First-principles data

## Ag₇Cu₂ (space group P1̄), (010)-oriented surface, slab thickness = 9.6 Å
r²SCAN results
theoretical band gap: 0.00 eV

## K₂FeRuO₆ (space group R3̄m)
PBEsol+DMFT results
theoretical band gap: 0.00 eV

## SnZrBr6 (space group R-3), (11-20) surface, 17.1 Å film
HSE results
theoretical band gap: 2.51 eV

## ZrMnIrSi (space group F4̄3m)
HSE results
theoretical band gap: 1.73 eV

## Ga₅AlN₃As₃ (space group P31m)
WC results
theoretical band gap: 0.00 eV

## Ta₆WC₇ (space group C2/m), (001)-oriented surface, slab thickness = 13.9 Å
GGA-PBEsol results
theoretical band gap: 0.00 eV

## Zr₃FeAl₃Si₂ (space group P6̄2m), (101̄0)-oriented surface, slab thickness = 17.1 Å
r²SCAN results
theoretical band gap: 0.00 eV

## BaTiRhP₂ (space group I4̄m2), (100)-oriented surface, slab thickness = 7.9 Å
HSE results
theoretical band gap: 0.00 eV

## Ir₂CoAl, slab model of the (112̄0) surface, ~8 Å thick
HSE results
theoretical band gap: 0.00 eV

## PbTe₂ (space group Pa3̄), (001)-oriented surface, slab thickness = 3.8 Å
HSE results
theoretical band gap: 0.00 eV

## Sn₄PtS₃Se₇ (space group Cm), isolated sheet, 1 ML
HISS results
theoretical band gap: 1.92 eV

## MgLaRhGe₂ (space group I4̄m2), (100)-oriented surface, slab thickness = 8.3 Å
r²SCAN results
theoretical band gap: 0.00 eV

## Ca₄Mg (space group I4/m)
r2SCAN+rVV10 results
theoretical band gap: 0.00 eV

## Ni₃PtSi₄Ge₄ (space group I4/mmm)
HSE results
theoretical band gap: 0.00 eV

## SnPtTe2S2 (space group P-1)
r2SCAN+rVV10 results
theoretical band gap: 0.32 eV

## MgPd₆Ga₈ (space group R3̄), (0001)-oriented surface, slab thickness = 10.3 Å
MS-PBEl results
theoretical band gap: 0.00 eV

## Sn₂MgO₃ (space group Pmn2₁)
AK13 results
theoretical band gap: 2.20 eV

## Zr6N2O (space group Pnnm)
vdW-DF2 results
theoretical band gap: 0.00 eV

## Ca₂Cr₃O₈ (space group C2/m), (110)-oriented surface, slab thickness = 10.2 Å
HSE results
remark: doubtful: the cells may be in different spin or electronic states, so their differences needn't come from the stated change
theoretical band gap: 1.31 eV

## InGaTe2 (space group P-3m1), sheet, 3 layers
rVV10 results
theoretical band gap: 0.39 eV

## SrMnSb₂ (space group P4/nmm)
PBEsol+DMFT results
remark: not the ground state
theoretical band gap: 0.00 eV

## La2PtPd2 (space group Immm), (010) surface, 13.3 Å film
LDA results
theoretical band gap: 0.00 eV

## AlIn₂N₂P (space group Imm2)
BEEF-vdW results
theoretical band gap: 0.00 eV

## Ni₂AuSn₄ (space group R3̄m), (112̄0)-oriented surface, slab thickness = 4.2 Å
r2SCAN+rVV10 results
theoretical band gap: 0.00 eV